Calculated properties

Crystal, Space group, System, Theory, Remark, Result
WS2/Ga2S3 heterobilayer with polar α-In2Se3-type Ga2S3, -, "2×2 on √3×√3 R30°, polar layer lattice-matched by strain and polarized toward WS2, contact on its tetrahedral side", rev-vdW-DF2 with spin-orbit coupling, not checked against measurements, VBM energy difference ΔE_VBM (WS2 minus polar layer) -0.007 eV; WS2 VBM with respect to the vacuum level below the polar layer -7.035 eV; CBO (WS2 CBM minus polar-layer CBM) -0.025 eV; WS2 CBM referenced to the vacuum level on the polar-layer side -5.437 eV
OH-terminated α-cristobalite SiO2(101) bearing 4.9 single Si–OH groups per square nanometer, -, "N atom (in C8H26N4Zr; bonded to H, 2 C and Zr) of reacted Zr(NMe2)4 (turned into C8H26N4Zr (with H2 from the slab, on O)), θ = 0.61 nm⁻²", r²SCAN ΔSCF on r²SCAN+rVV10 geometries, "its lab check passed, but had no case like this; other products may be lower", "N 1s BE (vs. E_vac of the adsorbate-free surface, one-point calibration to experiment) 405.70 eV"
polar o-ZrO2 co-doped on the cation sublattice with La (3.12%) and Nb (3.12%), -, "zero stress, single Zr30LaNbO64 SQS, single domain, axis 1 ∥ long axis, axis 3 ∥ P (fluorite reference)", HSE06, not checked against measurements, stress-form piezoelectric constant (e33) -1.56 C m⁻²; stress-form piezoelectric constant (e31) -2.45 C m⁻²; stress-form piezoelectric constant (e32) -1.86 C m⁻²; stress-form piezoelectric constant (e15) -0.37 C m⁻²; stress-form piezoelectric constant (e24) 0.69 C m⁻²
"Si28B6P4O75 glass (a borophosphosilicate with Si, B and P in the atomic proportions 14:3:2)", -, "reaction B-O + H2 → B-H + H-O of one molecule with one B-O bond, at one 1.36 Å bond picked for a low product, with the attacked B bonded to 3 O, and the leaving O to 1 B and 1 Si at an angle of 149° to the bond, with the molecule beside it, before it reacts", r²SCAN+rVV10, the glass is a bond-switching model, QTAIM charge of the attacked B center 2.44 e; net Bader charge on the departing O -1.63 e; q_Bader(attacking H of the molecule) 0.03 e; net Bader charge on the transferring H -0.03 e
protonolysis reaction Pt(CH3)2(CO)2(g) + HCl(g) → Pt(CH3)Cl(CO)2(g) + CH4(g), -, -, ωB97X-D3(BJ), -, reaction entropy change ΔS at 298 K and a pressure of 1 bar -7.2 J/(mol K); ΣZPE(products) − ΣZPE(reactants) 7.6 kJ mol⁻¹
the gas-phase ion-pair formation e⁻ + VO(OMe)2 → VO(OMe)⁻ + OCH3⁺ (rearranged) + e⁻, -, -, r²SCAN-D4//ωB97X-D3(BJ), not checked against measurements, thermodynamic threshold (T = 0 K) 10.55 eV
diamond (C), -, "substitutional O dopant neighboring a substitutional Ge dopant, lowest-energy configuration for each charge state", HSE06, -, "change in defect formation energy at -1.5% volumetric strain under hydrostatic deformation, charge state +1, Fermi level at the VBM 569 meV; change in defect formation energy at +1.5% volumetric strain under hydrostatic deformation, charge state +1, Fermi level at the VBM -557 meV; formation energy relative to the unstrained crystal at -2% biaxial strain in the (001) plane, most stable orientation, defect charge +1, Fermi energy at the valence band edge 1218 meV; formation energy relative to the unstrained crystal at +2% biaxial strain in the (001) plane, most stable orientation, defect charge +1, Fermi energy at the valence band edge -1174 meV; change in defect formation energy at -1% strain under uniaxial stress along [110] for charge state +1, most favorable orientation, Fermi level at the VBM 303 meV; change in defect formation energy at +1% strain under uniaxial stress along [110] for charge state +1, most favorable orientation, Fermi level at the VBM -397 meV"
a-Al2O3 on a-In3GaZn2O8, -, In atom (bonded to 6 O at 2.11 to 2.31 Å; 1.1 Å into the amorphous In3GaZn2O8 from the interface) in a stack, PBEsol ΔSCF on HSE06 geometries, atoms' shifts narrowly missed their lab check; one small model of the interface, "In 3d XPS peak shift towards higher binding energy from the average position inside the amorphous In3GaZn2O8 0.26 eV; In 3d binding-energy shift in the initial-state approximation, referenced to the mean line inside the amorphous In3GaZn2O8 layer 0.11 eV; final-state contribution to the In 3d core-level shift relative to the mean line inside the amorphous In3GaZn2O8 0.15 eV"
"Zn0.67Mg0.33O (wurtzite), La content 12.5% of cation sites, compensating cation vacancies 6.25% of cation sites", -, "σ = 0, single SQS configuration, Zn23Mg16La6O48", PBEsol, the same calculation in r2SCAN+rVV10 missed its lab check, "basal-plane high-frequency permittivity ε∞,11, 3 ∥ c 4.07; electronic contribution-only relative permittivity ε∞,33, 3 ∥ c 4.12"
4-atom Ag cluster on TiN(111) terminated by a complete NH layer at the positions of the next N layer, -, adsorbed without reacting with the surface, RPBE, "the same calculation in r2SCAN+rVV10 missed its lab check; a larger cell may hold a lower, longer shape; an idealized termination", energy of the heaped or upright form less the flat-lying form -0.06 eV
the aqueous cleavage of the Si-Si bond of SiH2(OH)-SiH(SiH3)2 (a cluster model of silicon) by water, -, "3 further explicit waters, in pure water, direct path with no adduct", r²SCAN-D4/SMD//B3LYP-D4, this method missed its lab check, "Gibbs energy of activation at 25 °C taken as the largest increase from the reactants or any preceding minimum 77.1 kJ mol⁻¹; log₁₀(k_TST/s⁻¹) per bond (pure H₂O, 25 °C) -0.7"
pair of neutral N and Fe atoms in vacuum, -, "lowest state found, φ defined by V(r) = (Z_1Z_2e²/4πε_0r)φ(r)", scalar-relativistic r²SCAN, not checked against measurements, Coulomb screening factor for atoms 0.4 Å apart 0.114; Coulomb screening factor for atoms 0.45 Å apart 0.0923; Coulomb screening factor for atoms 0.5 Å apart 0.0736; Coulomb screening factor for atoms 0.6 Å apart 0.0447; Coulomb screening factor for atoms 0.7 Å apart 0.0269; Coulomb screening factor for atoms 0.8 Å apart 0.0162
gas-phase ionizing electron–Sc(SiH3)Cl2 collision yielding Cl + Sc(SiH3)Cl⁺ + 2e with the ion in a rearranged structure, -, -, r²SCAN-D4//ωB97X-D3(BJ), not checked against measurements, thermodynamic threshold (T = 0 K) 11.74 eV
gaseous TaCl4(NEtMe)⁻, -, "doublet, anion of: tetrachloro(ethylmethylamido)tantalum", ωB97X-D3(BJ), -, net atomic charge of tantalum in the Hirshfeld scheme 0.47 e; least positive Hirshfeld charge at a single Cl center -0.33 e; Hirshfeld charge of the most positive chlorine atom -0.28 e; Hirshfeld charge on the NEtMe ligand -0.25 e; Hirshfeld spin population on the Ta atom 0.79; lowest integrated spin density on a single Cl atom (Hirshfeld partitioning) 0.01
InGaZnO4 quenched into the amorphous state at 270 K ps⁻¹, -, "O atom (bonded to 2 Ga and 1 Zn at 1.84 to 1.99 Å), quenched structure 5, no defects", LAK on r²SCAN geometries, such values missed their lab check; a learned potential made the glass, C_Q(¹⁷O) 3.99 MHz
antiparallel two-layer stack with the lower InSe layer on AbbA sites and the upper CdBr2 layer on CbA sites, -, "stacking notation starts at the bottom, capitals mark anions, common in-plane lattice imposed on the layers", LDA, not checked against measurements, energy with respect to the AbbA BaC stacking configuration -1.22 meV per unit cell; interlayer distance between facing atomic planes 2.946 Å; potential step ΔV (upper minus lower vacuum) 99.4 mV; interlayer shear mode of rigid layers 14.3 cm⁻¹; wavenumber of the rigid-layer breathing mode 24.6 cm⁻¹
FeB-type TiB, -, -, r²SCAN + Boltzmann transport, this method missed its lab check, "ρa(295 K), phonon-limited 24.5 micro-ohm cm; electrical resistivity due to phonon scattering at 295 K, current along b 9.72 micro-ohm cm; ρph along the c axis at 295 K 21.3 micro-ohm cm; average electrical resistivity over crystal directions at 295 K, phonon scattering only 15.7 micro-ohm cm"
pair of neutral Rh and Pd atoms in vacuum, -, "lowest-lying state found, central collision (b = 0), energy in the centre-of-mass frame", scalar-relativistic PBE0, not checked against measurements, turning-point distance for a collision energy of 1 eV 1.899 Å; turning-point distance for a collision energy of 3 eV 1.797 Å; turning-point distance for a collision energy of 10 eV 1.619 Å; turning-point distance for a collision energy of 30 eV 1.406 Å; turning-point distance for a collision energy of 100 eV 1.150 Å; turning-point distance for a collision energy of 300 eV 0.919 Å
clean Cu(111) surface after uptake of 18.2 N atoms/nm², -, "reaction 1/2 N2(g) → N(surface), lateral cell area of 0.66 nm²", r²SCAN+rVV10, "this method missed its lab check; a rebuilt layer, which a real surface needn't reach", mean ΔE_rxn from zero up to this coverage 1.06 eV; average reaction energy from 13.7 per nm² to this coverage 1.35 eV
cubic Pt, "Fm-3m, No. 225", "suspended 0.93 nm diameter [111]-oriented nanowire, 31-atom repeat unit, axial transport at 300 K", PBEsol + non-self-consistent spin-orbit coupling, not checked against measurements, ballistic Landauer conductance 6.09 G₀; Sharvin conductance per unit cross section GSh/A 0.687 ×10¹⁵ S/m²; ballistic conductance per unit area normalised by its bulk value 0.398; σ/σ_bulk (same constant τ) 0.149
reaction Ir(Cp)* → Ir* + (Cp)* on Al/Ir-terminated IrAl(110), -, -, rev-vdW-DF2, this method puts whole depositions too far uphill, reaction energy for separately adsorbed reactants and products 1.02 eV
reaction cymene* + O* → cyclo[C(C(CH3)2)CHCHC(CH3)CHCH]* + OH* on Ru(10-11), -, cymene: p-cymene, harmonic transition-state theory on optB88-vdW//rev-vdW-DF2, "the same calculation in rev-vdW-DF2 missed its lab check on barriers; the barrier may be too low, as DFT didn't follow the whole path", "log10 k_fwd (s⁻¹ per site, unit coverages) at 200 °C 0.8; log10 k_fwd (s⁻¹ per site, unit coverages) at 300 °C 2.9; log10 k_fwd (s⁻¹ per site, unit coverages) at 400 °C 4.5; lg(k_rev/s⁻¹) at 300 °C, site-normalised, unit coverages 3.3"
loss of O⁻ from SbO2Br on gas-phase electron attachment to leave neutral SbOBr, -, -, CCSD(T)//ωB97X-D3(BJ), not checked against measurements, thermodynamic threshold (T = 0 K) 0.95 eV
gaseous Ta(NtBu)(NH2)2, -, name: diamido(tert-butylimido)tantalum, binary-encounter-Bethe (BEB) theory on Hartree-Fock orbitals with an ωB97M-V threshold, not checked against measurements; Hartree-Fock's electronic state may differ from DFT's, total electron impact ionisation cross-section at 8 eV 0.212 Å²; total electron impact ionisation cross-section at 10 eV 0.706 Å²; total electron impact ionisation cross-section at 12 eV 1.71 Å²; total electron impact ionisation cross-section at 15 eV 4.00 Å²; total electron impact ionisation cross-section at 20 eV 8.94 Å²; total electron impact ionisation cross-section at 30 eV 16.0 Å²
an isolated pair of neutral As and Br atoms, -, "lowest electronic state found, relative to the separate atoms", scalar-relativistic Hartree-Fock, not checked against measurements, energy relative to the separated atoms at R = 0.6 Å 1057.1 eV; energy relative to the separated atoms at R = 0.7 Å 585.7 eV; energy relative to the separated atoms at R = 0.8 Å 342.3 eV; energy relative to the separated atoms at R = 0.9 Å 212.5 eV; energy relative to the separated atoms at R = 1 Å 137.8 eV; energy relative to the separated atoms at R = 1.1 Å 91.47 eV
amorphous oxide with a metal composition of In:Ga:Zn = 3:1:2, -, "O atom (bonded to 4 In at 2.15 to 2.30 Å), quenched structure 4, no defects", HSE06 on r²SCAN geometries, such values missed their lab check; a learned potential made the glass, C_Q(¹⁷O) -1.64 MHz
polar o-HfO2 co-doped on the cation sublattice with La (6.25%) and Nb (6.25%), -, "no applied stress, Hf28La2Nb2O64 quasirandom supercell (one configuration), homogeneous reversal via polar-spacer layer interchange", PBEsol, the same calculation in r2SCAN+rVV10 missed its lab check; another path to the same state is lower; real films switch at far lower fields, "intrinsic coercive field for forward switching, from the steepest slope of the energy path 11.6 MV/cm; Ec (intrinsic, max. path slope, backward) 13.1 MV/cm"
hydroxylated monoclinic HfO2(-111) with terminal and bridging OH densities of 2.3 and 2.3 nm⁻² respectively, -, "band of the Hf-O stretch of O bonded to Hf and Si (mixed with the skeletal bend at Si bonded to three C and O; one mode per cell) at the reacting site after the step O-H* + SiMe3Cl → O-SiMe3* + HCl, lateral cell size 1.3 nm²", PBEsol, "not checked against measurements; the product may have lower forms; less sure, as it couples to atoms that were held; rough, from few k-points", "IIR per cell (in-plane, x + y) 57 km/mol"
rutile (TiO2), -, "F incorporated on the O sublattice, charge 0, spin 1/2, about Cs symmetry, nucleus: Ti with 6 O at 1.88 to 2.01 Å, 2.84 Å from the atom with the most spin", HSE06, -, local spin population from Voronoi analysis 0.092 electrons; s-orbital spin population in the atom's PAW sphere 0.002 electrons; atomic d spin population ρd (PAW sphere) 0.091 electrons
cubic Ni-Al compound NiAl, "Pm-3m, No. 221", "substitutional Fe on the Al sublattice at an anti-phase boundary on (110), 1/2[1-11] shift, after a sideways translation away from the ideal geometry", r2SCAN, -, "Bader charge on Fe at the site closest to the fault plane 0.22 e; d_min(Fe–X) at the site nearest the fault plane, X = any neighboring atom 2.47 Å; Bader charge of Fe far from the fault 0.39 e; shortest interatomic distance to Fe at a site far from the fault 2.474 Å; relaxation volume Ω_rel in the bulk-like region distant from the fault -0.5 Å3"
gaseous Te(SMe)2, -, name: bis(methanethiolato)tellurium, CCSD(T)//ωB97X-D3(BJ), not checked against measurements, vertical ionization energy 8.27 eV; adiabatic ionization energy 7.91 eV; adiabatic electron affinity 1.07 eV; VDE (anion) 2.14 eV
surface reaction AlI2_ads → AlI_ads + I_ads on single-crystal Mo(321), -, -, r²SCAN+rVV10//rev-vdW-DF2, this method puts whole depositions too far uphill; a bond is so stretched that an adsorbate may be little more than its pieces, reaction energy for separately adsorbed reactants and products -1.91 eV